Computed values

According to DFT-LDA, MgCr5O8 in F-43m, cubic has a maximum spin magnetic moment on a single atom of 3.398 Bohr magnetons. At the MACE-MPA-0 (machine-learned potential) level, VMoPtNi in Pmmm, orthorhombic shows an incompressibility of 231 GPa.